[RPBE//rev-vdW-DF2] BHF2 adsorbed on the Rh(100) surface (remark: the same calculation in rev-vdW-DF2 missed its lab check; some starts fell apart, so it may be short-lived): adsorbate binding energy (negative = attractive) = 0.04 eV, formation energy referenced to gas-phase HF, BH3 and H2 = -2.68 eV
[optB88-vdW//rev-vdW-DF2] chd adsorbed on Ru(0001) precovered with 0.6 cymene per nm², 1.59 nm² cell, chd: 1,3-cyclohexadiene, cymene: p-cymene (remark: the same calculation in rev-vdW-DF2 missed its lab check on clean surfaces): adsorbate binding energy (negative = attractive) = -2.04 eV
[r2SCAN+rVV10//rev-vdW-DF2] Sc(Me-amd)3 adsorbed on Al/Sc-terminated Al3Sc(111) precovered with 3.4 C2H5 per nm², 2.03 nm² cell, Me-amd: N,N'-dimethylacetamidinate (remark: the same calculation in rev-vdW-DF2 missed its lab check on clean surfaces): adsorbate binding energy (negative = attractive) = -1.43 eV, ΔE_ads relative to the clean surface (positive = weaker adsorption) = 1.29 eV
[rev-vdW-DF2//r2SCAN+rVV10] N2 on the wurtzite ZnO (10-10) surface, bare, undissociated, 0.75 molecules/nm²: electronic adsorption energy ΔE_ads, exothermic negative = -0.22 eV